SrTiN2, (100) film, about 10 Å thick, with Ge for the outermost Ti | HISS+SOC | electron affinity: 2.47 eV